Relaxed structures from a DFT study of MoH2Cp2 adsorbed on Si-terminated tetragonal MoSi2(112) precovered with 3.0 (Cp) per nm²

They can include metastable forms and reference structures, such as a clean host or a free molecule. Learned potentials proposed many of the starting structures, and made any amorphous part.

A slab (C35H37Mo33Si80), relaxed in rev-vdW-DF2 with the first 64 atoms held:
185
Lattice="12.8556 0 0 -0.0108 12.8556 0 0 0 32.5" pbc="T T F"
Si 0.033 0.033 6
Si 6.461 0.033 6
Si 3.244 3.247 6
Si 9.672 3.247 6
Si 0.028 6.461 6
Si 6.456 6.461 6
Si 3.239 9.675 6
Si 9.667 9.675 6
Si 4.03 0.817 6.672
Si 10.458 0.817 6.672
Si 0.814 4.031 6.672
Si 7.242 4.031 6.672
Si 4.025 7.245 6.672
Si 10.453 7.245 6.672
Si 0.808 10.459 6.672
Si 7.236 10.459 6.672
Mo 1.63 1.631 7.32
Mo 8.058 1.631 7.32
Mo 4.841 4.845 7.32
Mo 11.269 4.845 7.32
Mo 1.624 8.059 7.32
Mo 8.052 8.059 7.32
Mo 4.836 11.273 7.32
Mo 11.263 11.273 7.32
Si 5.657 2.445 7.968
Si 12.085 2.445 7.968
Si 2.44 5.659 7.968
Si 8.868 5.659 7.968
Si 5.652 8.873 7.968
Si 12.079 8.873 7.968
Si 2.435 12.087 7.968
Si 8.863 12.087 7.968
Si 0.015 0.015 8.641
Si 6.443 0.015 8.641
Si 3.226 3.229 8.641
Si 9.654 3.229 8.641
Si 0.01 6.443 8.641
Si 6.438 6.443 8.641
Si 3.221 9.657 8.641
Si 9.649 9.657 8.641
Mo 4.042 0.829 9.289
Mo 10.47 0.829 9.289
Mo 0.826 4.043 9.289
Mo 7.253 4.043 9.289
Mo 4.037 7.257 9.289
Mo 10.465 7.257 9.289
Mo 0.82 10.471 9.289
Mo 7.248 10.471 9.289
Si 1.642 1.643 9.937
Si 8.069 1.643 9.937
Si 4.853 4.857 9.937
Si 11.281 4.857 9.937
Si 1.636 8.071 9.937
Si 8.064 8.071 9.937
Si 4.848 11.285 9.937
Si 11.275 11.285 9.937
Si 5.639 2.427 10.609
Si 12.066 2.427 10.609
Si 2.422 5.641 10.609
Si 8.85 5.641 10.609
Si 5.633 8.855 10.609
Si 12.061 8.855 10.609
Si 2.417 12.068 10.609
Si 8.844 12.068 10.609
Mo 0.009 6.452 11.244
Mo 0.013 0.022 11.256
Mo 6.436 0.025 11.254
Mo 3.231 3.226 11.256
Mo 9.665 3.235 11.25
Mo 6.44 6.445 11.253
Mo 3.219 9.655 11.255
Mo 9.654 9.654 11.263
Si 0.807 4.024 11.837
Si 7.237 4.03 11.844
Si 0.804 10.451 11.844
Si 4.035 0.808 11.86
Si 10.449 0.816 11.854
Si 4.025 7.236 11.858
Si 10.447 7.245 11.86
Si 7.229 10.45 11.862
Si 1.631 1.625 12.735
Si 11.262 4.868 12.748
Si 1.631 8.047 12.738
Si 11.245 11.278 12.74
Si 8.081 1.639 12.758
Si 4.837 4.866 12.754
Si 8.047 8.068 12.768
Si 4.84 11.281 12.774
Mo 2.397 5.617 13.143
Mo 5.62 8.847 13.127
Mo 8.828 12.061 13.126
Mo 5.629 2.417 13.167
Mo 12.048 2.41 13.172
Mo 8.835 5.631 13.164
Mo 12.048 8.842 13.167
Mo 2.4 12.05 13.155
Si -0.001 0.047 13.844
Si 6.452 0.067 13.837
Si 3.237 3.255 13.85
Si -0.005 6.482 13.849
Si 3.254 9.667 13.847
Si 9.683 3.241 13.86
Si 6.425 6.506 13.863
Si 9.628 9.701 13.867
Si 0.721 4.048 14.287
Si 7.187 4.029 14.292
Si 0.75 10.457 14.295
Si 10.381 0.766 14.457
Si 3.827 0.909 14.463
Si 3.921 7.268 14.452
Si 10.359 7.274 14.467
Si 7.049 10.561 14.458
C 10.237 0.775 16.429
C 3.834 0.877 16.443
H 8.111 1.595 16.363
H 4.91 5.038 16.375
H 11.079 4.996 16.433
H 2.699 6.59 16.43
C 3.727 6.989 16.398
C 10.595 7.22 16.439
H 5.74 10.181 16.431
C 6.809 10.46 16.399
H 1.699 0.108 16.615
C 11.416 6.007 16.648
H 7.695 8.376 16.566
H 10.015 12.573 16.644
C 9.147 1.749 16.661
H 4.378 12.809 16.677
C 2.397 0.92 16.813
H 5.421 2.464 16.824
C 4.798 6.037 16.793
H 9.558 7.197 16.808
H 11.17 9.381 16.843
C 4.378 2.163 16.926
C 11.463 8.333 16.867
C 7.718 9.407 16.915
C 11.425 1.391 17.043
H 12.407 0.925 17.068
C 12.658 6.392 17.088
H 6.673 12.633 17.086
C 12.686 7.831 17.22
C 3.97 8.185 17.237
H 3.348 9.08 17.22
C 7.159 11.664 17.187
C 9.68 2.858 17.263
H 0.64 5.723 17.293
C 2.123 2.143 17.355
C 3.346 2.913 17.421
C 11.089 2.631 17.51
H 9.135 3.771 17.506
H 0.699 8.414 17.527
H 1.146 2.5 17.676
C 5.602 6.646 17.715
H 3.416 3.933 17.795
C 8.527 9.954 17.869
H 11.761 3.347 17.984
C 5.081 7.971 17.999
C 8.173 11.352 18.044
H 6.502 6.22 18.161
H 9.312 9.438 18.419
H 5.531 8.681 18.692
H 8.646 12.038 18.747
H 4.792 1.483 19.591
H 5.136 4.155 19.557
H 8.605 4.594 19.731
H 9.6 2.091 19.847
H 7.199 1.689 19.988
C 5.125 3.524 20.441
C 4.923 2.112 20.465
C 8.685 3.98 20.623
C 9.233 2.664 20.692
Mo 7.006 2.632 21.387
C 4.92 1.679 21.819
C 5.241 3.959 21.805
H 7.181 1.046 21.956
C 9.211 2.237 22.048
C 8.323 4.359 21.96
H 5.364 4.987 22.133
H 4.794 0.654 22.154
H 7.91 5.319 22.257
H 9.556 1.275 22.412
C 5.119 2.812 22.662
C 8.645 3.274 22.845
H 5.131 2.808 23.748
H 8.524 3.258 23.924

A slab (C25H25Mo32Si80), relaxed in rev-vdW-DF2 with the first 64 atoms held:
162
Lattice="12.8556 0 0 -0.0108 12.8556 0 0 0 32.5" pbc="T T F"
Si 0.033 0.033 6
Si 6.461 0.033 6
Si 3.244 3.247 6
Si 9.672 3.247 6
Si 0.028 6.461 6
Si 6.456 6.461 6
Si 3.239 9.675 6
Si 9.667 9.675 6
Si 4.03 0.817 6.672
Si 10.458 0.817 6.672
Si 0.814 4.031 6.672
Si 7.242 4.031 6.672
Si 4.025 7.245 6.672
Si 10.453 7.245 6.672
Si 0.808 10.459 6.672
Si 7.236 10.459 6.672
Mo 1.63 1.631 7.321
Mo 8.058 1.631 7.321
Mo 4.841 4.845 7.321
Mo 11.269 4.845 7.321
Mo 1.624 8.059 7.321
Mo 8.052 8.059 7.321
Mo 4.836 11.273 7.321
Mo 11.263 11.273 7.321
Si 5.657 2.445 7.968
Si 12.085 2.445 7.968
Si 2.44 5.659 7.968
Si 8.868 5.659 7.968
Si 5.652 8.873 7.968
Si 12.079 8.873 7.968
Si 2.435 12.087 7.968
Si 8.863 12.087 7.968
Si 0.015 0.015 8.641
Si 6.443 0.015 8.641
Si 3.226 3.229 8.641
Si 9.654 3.229 8.641
Si 0.01 6.443 8.641
Si 6.438 6.443 8.641
Si 3.221 9.657 8.641
Si 9.649 9.657 8.641
Mo 4.042 0.829 9.289
Mo 10.47 0.829 9.289
Mo 0.826 4.043 9.289
Mo 7.253 4.043 9.289
Mo 4.037 7.257 9.289
Mo 10.465 7.257 9.289
Mo 0.82 10.471 9.289
Mo 7.248 10.471 9.289
Si 1.642 1.643 9.937
Si 8.069 1.643 9.937
Si 4.853 4.857 9.937
Si 11.281 4.857 9.937
Si 1.636 8.071 9.937
Si 8.064 8.071 9.937
Si 4.847 11.285 9.937
Si 11.275 11.285 9.937
Si 5.639 2.427 10.609
Si 12.066 2.427 10.609
Si 2.422 5.641 10.609
Si 8.85 5.641 10.609
Si 5.633 8.855 10.609
Si 12.061 8.855 10.609
Si 2.417 12.069 10.609
Si 8.845 12.069 10.609
Mo 0.013 0.014 11.245
Mo 6.451 0.018 11.249
Mo 9.655 3.23 11.247
Mo 3.231 9.658 11.246
Mo 9.654 9.667 11.249
Mo 3.223 3.228 11.257
Mo 0.005 6.447 11.271
Mo 6.438 6.452 11.268
Si 10.449 0.813 11.843
Si 0.802 10.452 11.84
Si 7.236 10.452 11.834
Si 4.026 0.814 11.857
Si 0.815 4.022 11.865
Si 7.233 4.031 11.863
Si 4.024 7.239 11.863
Si 10.45 7.241 11.862
Si 8.043 1.644 12.734
Si 11.264 4.844 12.749
Si 11.262 11.273 12.725
Si 1.629 1.64 12.771
Si 4.845 4.85 12.766
Si 1.636 8.049 12.75
Si 8.063 8.063 12.765
Si 4.831 11.304 12.752
Mo 5.621 2.421 13.131
Mo 12.045 2.411 13.141
Mo 2.417 5.631 13.141
Mo 8.845 5.634 13.138
Mo 2.398 12.051 13.14
Mo 5.618 8.841 13.173
Mo 12.045 8.834 13.172
Mo 8.816 12.048 13.182
Si 0.026 0.027 13.842
Si 9.649 3.274 13.829
Si 3.244 9.67 13.835
Si 9.662 9.675 13.85
Si 6.41 0.091 13.864
Si 3.24 3.277 13.85
Si 6.457 6.449 13.871
Si 0.013 6.455 13.867
Si 10.422 0.8 14.305
Si 0.797 10.406 14.3
Si 7.083 10.514 14.28
Si 3.891 0.879 14.447
Si 7.211 3.986 14.459
Si 0.694 4.056 14.455
Si 3.926 7.254 14.483
Si 10.327 7.265 14.474
H 4.818 11.382 16.169
H 1.15 2.63 16.341
C 3.779 0.538 16.39
C 0.716 3.647 16.381
C 7.225 3.791 16.398
H 1.542 7.394 16.379
C 3.815 7.385 16.433
C 10.302 7.483 16.448
H 8.079 7.969 16.448
H 2.74 0.187 16.493
H 7.138 2.693 16.476
H 11.381 3.069 16.593
H 5.033 4.339 16.635
C 9.095 8.316 16.632
C 4.827 12.376 16.611
H 3.998 6.343 16.74
C 2.446 7.898 16.71
H 10.286 6.444 16.799
C 12.194 3.708 16.933
C 6.061 4.54 16.934
H 12.46 8.042 16.866
C 11.419 8.352 16.852
H 9.416 4.048 16.956
H 2.529 4.851 17.035
C 9.491 9.575 17.016
C 8.389 4.373 17.105
H 5.795 8.306 17.08
C 4.709 8.376 17.074
C 4.181 1.678 17.238
C 1.471 4.639 17.175
C 10.928 9.595 17.154
H 8.833 10.43 17.18
C 5.785 0.054 17.443
H 3.597 2.589 17.357
C 2.546 9.069 17.401
H 11.516 10.469 17.433
C 3.949 9.355 17.642
H 1.714 9.694 17.728
C 5.371 1.383 17.84
C 6.509 5.47 17.826
H 6.696 12.42 17.76
C 12.152 4.672 17.896
C 7.951 5.36 17.938
C 0.618 5.256 18.041
H 4.321 10.222 18.186
H 5.896 6.185 18.374
H 5.927 2.04 18.507
H 11.278 4.961 18.479
H 8.57 5.986 18.58
H 0.873 6.066 18.724
